Simulation summary

Formula; Symmetry; Theory; Lowest optical phonon at the zone centre (negative if imaginary) [cm⁻¹]
V₄WRu; Cmmm; MACE-MPA-0 (machine-learned potential); 160.9